{"formula": "RhPd5", "sg": "Cmmm", "xc": "r²SCAN+D3(BJ)-ATM", "near-Fermi-level density of states (DOS, window half-width ≈ 0.2 eV) [states/eV per atom]": 1.925}
{"formula": "Y2ScAlN4", "sg": "C2/m", "case": "(010) surface, t_film = 6.5 Å", "xc": "DFT (PBEsol)", "remark": "doubtful: the cells may differ in a second way, such as a distortion that only some of them made, so their differences needn't come from the stated change", "surface energy [J/m^2]": 2.0}